According to DFT-PBEsol, As1 Li6 Sb1 [P-6m2] has a formation energy of -0.66 eV/atom.
At the optB88-vdW level, Cu1 Ge1 In1 S4 [I-4] shows a computed smallest direct gap of 0.984 eV.
At the DFT-PBEsol level, Mg4ZnTe5 [R3m] shows a bulk modulus of 38 GPa.
At the LAK level, Au1 Sb1 Sn2 [R-3m] (biaxially strained by +1% in the (0001) plane) shows a density of states within about 0.2 eV of the Fermi level of 0.403 states/eV per atom, a mean Fermi velocity of 9.921 10⁵ m/s, an energy relative to the unstrained cell of 0.961 meV/atom and a mean in-plane stress, positive in tension of 0.502 GPa.